Calculated properties

According to PBE, intermetallic Pt9Ga2Sn in P-3m1 (remark: doubtful: it includes the strain energy of another functional's geometry) has a Pt3Ga–Pt3Sn mixing energy (Pm-3m endmembers as reference) of 0.692 meV atom⁻¹.
At the LDA level, the (101) surface plane of CsMn2P2 (cesium manganese phosphide) in I4/mmm (7.4 Å thick layer) (remark: doubtful: it includes the strain energy of another functional's geometry) shows a surface energy γ of 1.01 J/m2.
According to PBEsol, GeSiN2O in P21 has a separation of the closest pair of atoms of 1.634 Å.
At the r2SCAN level, Nb substituting for W in a sheet of WSe2 (14.3% Nb) shows a thickness d from the bottommost to the topmost atom of 3.328 Å, an average distance from the dopant site to its 6 nearest neighbors of 2.582 Å and a ΔA_atom/A_atom of 1.547 %.
At the PBE level, a thin (110)-oriented layer of KSF (thickness ~12 Å, H replacing the outermost F atoms) shows a conduction band minimum below the vacuum level of 1.12 eV.
At the r2SCAN level, a sheet of rucklidgeite (PbBi2Te4) in R-3m (1 layer) shows a valence band maximum below the vacuum level of 5.61 eV.
According to SevenNet-l3i5 (machine-learned potential), intermetallic NiCdZnSn in P3m1 has a cell volume per atom of 19.6 Å3/atom.
According to PBEsol, the (010) surface plane of SrSnS2 (strontium tin sulfide) in P2_1/c (11.7 Å thick layer) has a valence band maximum below the vacuum level of 3.82 eV.
According to PBE, the (001) surface of Ti3CN2 in Immm (13.6 Å film) has a surface energy γ of 2.59 J/m2.
At the LDA level, a two-dimensional structure of CdCl2-type anhydrous magnesium chloride (number of layers: 1) shows a cleavage energy of 0.17 J/m2.
At the PET-OMat-S (machine-learned potential) level, a neutral S monovacancy (next to 3 Cd and 1 Zn) in ordered Cd0.5Zn0.5S in P3m1 (36-site supercell, all Δμ = 0 relative to the elemental phases) shows a defect formation energy of 1.97 eV.
According to PET-OMat-S+D3(BJ) (machine-learned potential), Hf3Se5S in P31m has a ΔH_f of -1.40 eV per atom.
According to PBE, a (001)-oriented C49 hafnium disilicide surface in Cmcm (9.1 Å thick layer) has a work function of 4.32 eV. Measurements on HfSi2 (Cmcm) find a work function of 4.51 eV (298 K).
According to HSE06, a (100)-oriented carborundum surface in C2/m (19.9 Å thick layer) has a conduction band minimum below the vacuum level of 3.19 eV. Experiment gives SiC (4H, P63mc) an electron affinity of 3.17 eV.
According to r2SCAN, Ta6CN2 in P-31m has a DOS near E_F (about ±0.4 eV) of 0.304 states/eV per atom.
According to PBE+D3(BJ), WNbSSe3 in P3m1 has an elastic stiffness coefficient c44 of 14.99 GPa and a Poisson's ratio ν_H in the Hill approximation of 0.239.
At the PBE level, neutral Al on the Sb site in ordered AlSb0.5P0.5 in P-4m2 (32-atom simulation cell) (remark: doubtful: the moment doesn't fit the electron count, so bands are partly filled on this k-mesh) shows a total spin magnetic moment of the cell of 1.554 μ_B and a highest spin magnetic moment among all atomic sites of 0.112 μ_B.
At the r2SCAN level, neutral In on the P site (site 2 of 2) in In3P2As in P3m1 (24-atom simulation cell) shows a mean outward displacement of first-shell atoms from the defect site of 0.172 Å and a max. displacement of host atoms of 0.192 Å.
According to PBE0, HfGe2SiO8 in Pm has a theoretical VBM–CBM gap of 4.41 eV.
According to LDA, a (110)-oriented B1 indium mononitride surface (11.7 Å thick layer) has a DOS near E_F (about ±0.2 eV) of 0.198 states/eV per atom.
According to PBE, a (11-20)-oriented Si2CGe surface in P3m1 (5.1 Å thick layer) has a DOS near E_F (about ±0.2 eV) of 0.364 states/eV per atom.
According to PBEsol, the (110) surface plane of VTaC2 (vanadium tantalum carbide) in P4/mmm (8.6 Å thick layer) has a DOS near E_F (about ±0.2 eV) of 0.546 states/eV per atom.
According to PBE, a Sb-for-Pb substitution in a sheet of plumbous bromide (11.1% Sb doping) has a theoretical width of the largest electronic gap close to E_F of 2.288 eV and a theoretical occupied-unoccupied gap of 0.000 eV.
According to PBEsol, AlScGaInO6 in Cm has a ΔH_f of -2.57 eV per atom.